DFT results

| Compound | Symmetry | Case | Method | Remark | Result | observed |
|---|---|---|---|---|---|---|
| freestanding (001)-oriented ZrO2 thin film 4 cation layers thick, cut from the ferroelectric orthorhombic Pca2_1 phase | - | polarization along the c axis, (1×2) surface cell, 1 O²⁻ added to the positive side and 1 removed from the negative side per 53 Å² | r²SCAN+rVV10 | not checked against measurements; it may have no barrier to the lower form; only metastable | mean d(M–O_2c) at the P⁻ surface 2.01 Å; average Bader charge of 2-fold cation-coordinated oxygen at the negatively polarized surface -1.23 e; mean d(M–O_3c) at the P⁻ surface 2.17 Å; average Bader charge of 3-fold cation-coordinated oxygen at the negatively polarized surface -1.34 e; mean d(M–O_4c) at the P⁻ surface 2.23 Å; average Bader charge of 4-fold cation-coordinated oxygen at the negatively polarized surface -1.38 e | - |
| amorphous InGaZnO4 (cooled at 3 K/ps) | - | O atom (neighbours Zn at 1.95 Å (which has 4 O), In at 2.01 Å (4 O), In at 2.09 Å (5 O)), defect-free, quenched sample 2 | r²SCAN ΔSCF | not checked against measurements; a learned potential made the glass | EB(O 1s) − ⟨EB(O 1s, defect-free film)⟩ -0.23 eV | - |
| the reaction CH3N* → CH3* + N* on Si-terminated NbSi2(10-12) | - | - | RPBE//rev-vdW-DF2 | not checked against measurements; the surface itself rearranges | reaction energy with each species adsorbed separately -0.29 eV | - |
| B2 LuAu | #221 | - | DFT-r2SCAN | - | lattice constant a 3.503 Å | a = 3.495 Å (CsCl type, 298 K) |
| fcc Ir(100) surface covered by a thin SiC layer quenched from the melt | - | layer with 44 atoms nm⁻², mean of 2 structures, cell cross-section 118 Å² | LAK + Boltzmann transport | the same calculation in r2SCAN missed its lab check; a learned potential made the layer | degree of diffuse electron scattering, 1 - p (0 when purely specular) 0.713; thickness-normalized surface resistivity contribution, Δρ·t per surface, thick film 5.35 μΩ cm nm | - |
| GaN(10-10) surface without adsorbates | - | reaction Sc (adatom) + Ga (top layer) → Sc (top layer) + Ga (adatom) (an adatom's exchange into the top layer), lateral cell area of 1.32 nm² | HSE06-D3(BJ)//r²SCAN+rVV10 | not checked against measurements | reaction energy (ΔE_rxn) -1.71 eV; reaction energy to the product, at the best site found -1.75 eV | - |
| gaseous Cr(O)H2 | - | name: dihydridooxochromium | ωB97M-V//ωB97X-D3(BJ) | not checked against measurements | adiabatic ionisation potential (AIP) for forming the rearranged cation 8.01 eV | - |
| amorphous In2O3 | - | - | G₀W₀@r²SCAN | a learned potential made the glass; larger cells give narrower gaps | calculated gap with band-tail states included 2.14 eV | - |
| step in which adsorbed CCHCHCHCHCC and adsorbed O react to give adsorbed CCCHCHCHCC and adsorbed OH on Mo(110) | - | - | harmonic transition-state theory on rev-vdW-DF2 | this method missed its lab check on barriers | log10 of the forward rate constant in s⁻¹ at 200 °C, per site at unit coverages -6.7; log10 of the forward rate constant in s⁻¹ at 300 °C, per site at unit coverages -3.2; log10 of the forward rate constant in s⁻¹ at 400 °C, per site at unit coverages -0.7; log10 of the reverse reaction rate per site in s⁻¹ at unit coverages and 300 °C 4.3 | - |
| the gas-phase dissociation SiClI2 → SiI2 + Cl | - | - | B2GP-PLYP-D3(BJ)//ωB97X-D3(BJ) | not checked against measurements | bond dissociation energy at 0 K 2.95 eV | - |
| scission of CCN* into C2* and N* on γ-TiAl(110) terminated by Al | - | - | RPBE//rev-vdW-DF2 | - | activation barrier relative to the adsorbed reactant 0.57 eV | - |
| rearranged form of amorphous Si3N4 with F and NH, after replacing 2.6 N per nm² by 3 F each | - | reaction N(surface) + 3 HF(g) → 3 F(surface) + NH3(g), A = 1.16 nm² per surface cell | r²SCAN+rVV10 | not checked against measurements; a rebuilt layer, which a real surface needn't reach; its edge-sharing tetrahedra may be unusually reactive; one patch of a glass that a learned potential made | mean differential reaction energy over the range from zero to this coverage -4.29 eV; average reaction energy from 1.7 per nm² to this coverage -4.11 eV | - |